DFT results

compound  symmetry  system  functional  remark  electronic DOS in a window of about ±0.4 eV centered on the Fermi energy [states/eV per atom]  degree of spin polarisation around EF [%]  total spin moment ms of the cell [Bohr magnetons]  maximum spin magnetic moment on a single atom [Bohr magnetons]
Fe4 Mn1 Ti1  F4̄3m, cubic  niobium-on-titanium substitution (Nb_Ti), site fraction 1/4  MS-PBEl  doubtful  0.599  2.20  44.74  3.706
Fe1 Pt1 Sc2  Fm3̄m, cubic  neutral platinum antisite on the iron site (Pt_Fe), supercell of 32 atoms  GGA-PBEsol  doubtful  0.537  11.70  1.686  0.666